Computed values

crystal	symmetry	system	theory	remark	result
Na2CaSnBr6	R3, No. 146	Mg replacing Na (site 2 of 2), site fraction 1/6	PBEsol+D3(BJ)	-	net spin moment of the cell 1 μB; largest spin moment on one atom 0.702 μB
hcp cobalt metal	-	substitutional Ge atom, 2.78% Ge-doped	GGA-PBEsol	doubtful: the k-mesh, or the interpolation on it, may be too coarse	net spin moment of the cell 53.93 μB; largest spin moment on one atom 1.665 μB
In7AlP4As4	Pm	neutral In vacancy (site 7 of 7), 32-atom cell	r²SCAN	doubtful: the moment doesn't fit the electron count, so bands are partly filled on this k-mesh	net spin moment of the cell 1.556 μB; largest spin moment on one atom 0.349 μB
bismuth trisulfide (Bi2S3)	P-1, No. 2	neutral vacancy on the Bi sublattice (site 3 of 3), supercell of 30 atoms	r²SCAN+D4	doubtful	net spin moment of the cell 0.475 μB; largest spin moment on one atom 0.062 μB
rhombohedral graphite (C)	R-3m	P substituting for C, 1 in 50	rVV10	doubtful	net spin moment of the cell 0.481 μB; largest spin moment on one atom 0.037 μB
RuCo2Ni	P-6m2, No. 187	Fe replacing Ru, site fraction 1/9	GGA-PBEsol	doubtful	net spin moment of the cell 31.44 μB
Mg3Cd3Zn2S8	P-4	neutral Zn vacancy (site 2 of 2), 32-atom cell	HSE06	-	net spin moment of the cell 2 μB; largest spin moment on one atom 0.310 μB
1T-hafnium(IV) selenide	P-3m1, No. 164	Re replacing Hf, site fraction 1/18	PBEsol+SOC	doubtful	net spin moment of the cell 0.002 μB; largest spin moment on one atom 0.004 μB
Sr2ZnS3	Pnma, No. 62	As replacing S (site 2 of 3), site fraction 1/24	SOGGA	-	net spin moment of the cell 1.001 μB; largest spin moment on one atom 0.287 μB
Mg4STe3	Pmm2	As substituting for S, 1 in 4	TASK	-	net spin moment of the cell 1 μB; largest spin moment on one atom 0.371 μB
Zr2PdS4	I4_1/amd, No. 141	neutral Zr on the Pd site, supercell of 28 atoms	MS0	doubtful: the moment doesn't fit the electron count, so bands are partly filled on this k-mesh	net spin moment of the cell 0.846 μB; largest spin moment on one atom 0.120 μB
spinel magnesium indium selenide	-	Sb replacing Se, 3.12% Sb-doped	GGA-PBEsol	-	net spin moment of the cell 1 μB; largest spin moment on one atom 0.226 μB